With HSE06, we obtain for an O vacancy with added NH near the interface of orthorhombic Hf0.5Zr0.5O2(100) on amorphous SiO2 (0.3 Å into the orthorhombic Hf0.5Zr0.5O2 from interface 1) (remark: one site in one model; shallow levels aren't counted; the passivant doesn't stay bonded at the defect; the defect moves or rebonds away from this site; includes a wider rearrangement of the stack; a more oxidized form may be more stable; its depth differs with its charge) a stable charge state with the Fermi level at the VBM of orthorhombic Hf0.5Zr0.5O2 of 6 e and a most stable charge state for E_F at the conduction band minimum of orthorhombic Hf0.5Zr0.5O2 of -1 e. Calculations on an O vacancy in the interfacial region of orthorhombic Hf0.5Zr0.5O2(100) on amorphous Al2O3 (site bonded to 1 Hf and 2 Zr, 2.1 Å on the orthorhombic Hf0.5Zr0.5O2 side of interface 2) with HSE06 (remark: one site in one model; shallow levels aren't counted) yield a stable charge state with the Fermi level at the VBM of orthorhombic Hf0.5Zr0.5O2 of 2 e and a most stable charge state for E_F at the conduction band minimum of orthorhombic Hf0.5Zr0.5O2 of -2 e.